compound & space group & case & method & remark & result \\
\hline
CaO$_{8}$SrY$_{4}$ & F-43m & -2.4% (001) biaxial strain, out-of-plane dimension fixed & PET-MAD-S 1.6 (machine-learned potential) & - & strain-induced change in total energy 15.10 meV atom⁻¹; mean biaxial stress (tension positive) -6.413 GPa \\
As$_{4}$BeMgSi$_{2}$ & I-4 & - & DFT-PBEsol & - & volume 21.1 A^3/atom \\
orthorhombic HgO & - & uniaxial strain ε = -0.8% along [010] & r2SCAN+D3(BJ) & - & optical transition energy (median) 5.699 eV; strain-induced change in total energy 0.224 meV atom⁻¹; stress along the uniaxial loading direction (positive for tension) -0.409 GPa \\
Hf$_{2}$S$_{2}$SeTe & Cm & Cm atomic arrangement with 50% mixed pairs & BEEF-vdW & doubtful: it includes the strain energy of another functional's geometry & ΔE relative to the Pm ordered structure (60% unlike pairs) -10.95 meV atom⁻¹ \\
HfZr2Ni4Ge4 & Immm & - & optB88-vdW & - & D(E) averaged from about 0.4 eV below to about 0.4 eV above E$_{F}$ 0.443 states/eV per atom \\
Sb$_{6}$ScY$_{5}$ & C2/m & under biaxial strain of +1.5% in the (001) plane & HLE17 & - & D(E) averaged from about 0.4 eV below to about 0.4 eV above E$_{F}$ 0.126 states/eV per atom \\
CdHg2S2Se & R3m & -0.75% biaxial strain in the (0001) plane & DFT-r2SCAN & - & a-axis length 4.217 Å; unit-cell parameter c 31.39 Å; ρ$_{calc}$ 6.767 g/cm3; mean NN distance 2.572 Å; minimum first-shell coordination distance d$_{min}$ of S 2.547 Å; maximum distance from S to its first-shell neighbors 2.578 Å \\
CuSn3O4 & P4mm & -2% biaxial strain in the (001) plane & vdW-DF & - & D(E) averaged from about 0.4 eV below to about 0.4 eV above E$_{F}$ 0.183 states/eV per atom \\